CuAu-ordered Ga₂PAs, +0.8% biaxial strain parallel to (001) / PBE+D3 / hole eff. mass (directional harmonic avg.): 0.118 m_e / strain energy per atom: 1.066 meV per atom / mean in-plane stress σ_∥ (positive = tensile): 0.954 GPa
TaBiSe₄, two-dimensional crystal, uniaxial strain ε_yy = -0.5%, y in-plane and ⊥ shortest lattice vector / MS2 / theoretical bandgap: 0.00 eV
CsCl-type SiRu [Pm3̄m] / WC / cell volume per atom: 12.5 A^3/atom
RuH₃ [R3̄c] / r2SCAN meta-GGA / electronic DOS in a window of about ±0.4 eV centered on the Fermi energy: 0.274 states/eV per atom / spin polarisation of the electronic states near the Fermi level: -63.58 % / largest local magnetic moment (spin contribution): 0.492 μ_B
wurtzite AlP / GFN1-xTB (tight binding) / C44: 30.41 GPa
AlB3N4 [Imm2] / r2SCAN+D3(BJ) (remark: doubtful: it includes the strain energy of another functional's geometry) / E_f: -1.00 eV atom⁻¹
BeCdH₂F₂ [Cmmm] / PBE+D3(BJ) (remark: doubtful) / hole eff. mass (directional harmonic avg.): 1.562 m_e
Ti₂SiGe [C2/m] / revTPSS / electronic DOS in a window of about ±0.2 eV centered on the Fermi energy: 0.566 states/eV per atom / Fermi-surface average of v_F: 3.883 10⁵ m/s